HSEsol gives hexagonal zirconium dialuminide (#191) (uniaxial strain ∥ [1-100]: -4.5%) (remark: doubtful) a strain energy of 19.90 meV atom⁻¹.
r²SCAN predicts that RbBrF2 (P63/mmc) (+1.5% shear strain between [0001] and [1-100]) has a strain energy of -0.029 meV atom⁻¹ and a shear stress component of -0.020 GPa.
LDA predicts that tetragonal germanium disulfide (#122) ((001) in-plane biaxial strain of +3%) (remark: doubtful: it relaxed to a cell whose proportions differ from the given one's by over 8%) has a strain energy of 0.994 meV atom⁻¹ and a half-trace of the in-plane stress tensor (compression negative) of 0.314 GPa.
PBEsol gives monoclinic CsRbK2Au2Sb2 (#6) ((001) in-plane biaxial strain of -1%) a strain energy of 0.305 meV atom⁻¹ and a half-trace of the in-plane stress tensor (compression negative) of -0.137 GPa.
LDA predicts that rutile germanium dioxide (+4.5% shear deformation between [001] and [110]) has a strain energy of 8.773 meV atom⁻¹ and a shear stress component of 6.792 GPa.
HSEsol gives tetragonal YTaAs (#139) (+2.25% biaxial strain in (001), no Poisson relaxation) a strain energy of 19.97 meV atom⁻¹ and a half-trace of the in-plane stress tensor (compression negative) of 6.731 GPa.
PBEsol gives orthorhombic Cu2CdSiSe4 (#31) (uniaxial strain ∥ [010]: +3%) a strain energy of 4.115 meV atom⁻¹ and a σ (uniaxial, tension positive) of 2.024 GPa.
PET-OMat-S (machine-learned potential) gives tetragonal InGaB2N4 (#121) ((110) in-plane biaxial strain of -0.8%) a strain energy of 1.943 meV atom⁻¹ and a half-trace of the in-plane stress tensor (compression negative) of -4.162 GPa.
PET-OMAD-S+D3(BJ) (machine-learned potential) predicts that tetragonal Al3PSb2 (#119) ((110) in-plane biaxial strain of +1%) has a strain energy of 1.298 meV atom⁻¹ and a half-trace of the in-plane stress tensor (compression negative) of 0.833 GPa.
r²SCAN predicts that chalcopyrite silver indium sulfide (uniaxial [100] strain of +2%, laterally clamped) has a strain energy of 2.137 meV atom⁻¹ and a σ (uniaxial, tension positive) of 1.378 GPa.
PET-OMat-S+D3(BJ) (machine-learned potential) predicts that In2GaN3 (P-3m1) (+0.75% uniaxial strain along [0001]) has a strain energy of 0.704 meV atom⁻¹ and a σ (uniaxial, tension positive) of 2.583 GPa.
r2SCAN+rVV10+SOC gives orthorhombic BaSi6N8O (#44) (-3.6% biaxial strain in (001), no Poisson relaxation) a strain energy of 48.37 meV atom⁻¹ and a half-trace of the in-plane stress tensor (compression negative) of -19.14 GPa.
PET-OMAD-S (machine-learned potential) gives triclinic Ge3Se4O2 (#1) ((010) in-plane biaxial strain of +1.2%) a strain energy of 1.264 meV atom⁻¹ and a half-trace of the in-plane stress tensor (compression negative) of 0.741 GPa.
PET-OMat-S (machine-learned potential) gives LaInO3 (P63/mmc) (+2.4% biaxial strain in the (0001) plane, other dimensions held) a strain energy of 15.21 meV atom⁻¹ and a half-trace of the in-plane stress tensor (compression negative) of 5.974 GPa.
r²SCAN predicts that trigonal GaIn3As4 (#164) (+4.5% shear deformation between [1-100] and [0001]) has a strain energy of 2.280 meV atom⁻¹ and a shear stress component of 0.693 GPa.
rVV10 predicts that rhombohedral Tl2Ga2Se3Te (#160) ((0001) in-plane biaxial strain of +1.6%) has a strain energy of 3.046 meV atom⁻¹ and a half-trace of the in-plane stress tensor (compression negative) of 0.978 GPa.
PBEsol gives monoclinic CsRbK2Cd4As4 (#12) (uniaxial [001] strain of +2.4%, laterally clamped) a strain energy of 3.728 meV atom⁻¹ and a σ (uniaxial, tension positive) of 1.681 GPa.
r2SCAN+D3(BJ) gives orthorhombic RbBa2TaO5 (#71) ((010) in-plane biaxial strain of +1.6%) a strain energy of 5.757 meV atom⁻¹ and a half-trace of the in-plane stress tensor (compression negative) of 3.217 GPa.
LDA gives Ag2BiAsO6 (C2) (+2.4% uniaxial strain along [100], other dimensions held) a strain energy of 5.632 meV atom⁻¹ and a σ (uniaxial, tension positive) of 5.454 GPa.
r²SCAN gives LiZrRhSn (F-43m) (-0.75% biaxial strain in the (001) plane) a strain energy of 1.460 meV atom⁻¹ and a half-trace of the in-plane stress tensor (compression negative) of -1.524 GPa.
N12 gives orthorhombic NH4At (#44) ((001) in-plane biaxial strain of -1%) a strain energy of 0.308 meV atom⁻¹ and a half-trace of the in-plane stress tensor (compression negative) of -0.181 GPa.
r²SCAN gives GaAl2PAs2 (I-4m2) (+1% uniaxial strain along [001]) a strain energy of 0.582 meV atom⁻¹ and a σ (uniaxial, tension positive) of 0.872 GPa.
BEEF-vdW predicts that tetragonal Mg2AgAlSe4 (#121) (+2.4% biaxial strain in (001), no Poisson relaxation) has a strain energy of 8.934 meV atom⁻¹ and a half-trace of the in-plane stress tensor (compression negative) of 2.163 GPa.
mBEEF predicts that half-Heusler TiPtGe (#216) ((001) in-plane biaxial strain of +1.6%) has a strain energy of 5.882 meV atom⁻¹ and a half-trace of the in-plane stress tensor (compression negative) of 3.516 GPa.
r2SCAN+D3(BJ) predicts that monoclinic indium monoselenide (#12) (uniaxial strain ∥ [001]: -1.5%) (remark: doubtful: it relaxed to a cell whose proportions differ from the given one's by over 8%) has a strain energy of 0.195 meV atom⁻¹ and a σ (uniaxial, tension positive) of -0.157 GPa.
PET-OMat-S (machine-learned potential) predicts that KTaO3 (Pm-3m) (+3.6% shear strain between [001] and [110]) has a strain energy of 5.196 meV atom⁻¹ and a shear stress component of 3.530 GPa.
SCAN+rVV10 predicts that monoclinic barium aluminate (#5) (uniaxial [001] strain of -3.6%, laterally clamped) (remark: doubtful) has a strain energy of 16.49 meV atom⁻¹ and a σ (uniaxial, tension positive) of -6.173 GPa.
r²SCAN gives rhombohedral InAl4N5 (#166) ((0001) in-plane biaxial strain of +1.6%) a strain energy of 9.310 meV atom⁻¹ and a half-trace of the in-plane stress tensor (compression negative) of 9.973 GPa.
vdW-DF-C09 predicts that monoclinic PbCO2Cl (#12) ((010) in-plane biaxial strain of +1%) has a strain energy of 1.024 meV atom⁻¹ and a half-trace of the in-plane stress tensor (compression negative) of 1.009 GPa.
PET-OMat-S (machine-learned potential) predicts that PtCoO2 delafossite ((10-10) in-plane biaxial strain of +3%) has a strain energy of 26.20 meV atom⁻¹ and a half-trace of the in-plane stress tensor (compression negative) of 12.68 GPa.
MACE-MPA-0 (machine-learned potential) gives B19 VPt (uniaxial strain ∥ [010]: +1.6%) a strain energy of 3.818 meV atom⁻¹ and a σ (uniaxial, tension positive) of 5.170 GPa.
r²SCAN predicts that trigonal BaSrAg2P2 (#164) ((0001) in-plane biaxial strain of -1.2%) has a strain energy of 3.470 meV atom⁻¹ and a half-trace of the in-plane stress tensor (compression negative) of -1.916 GPa.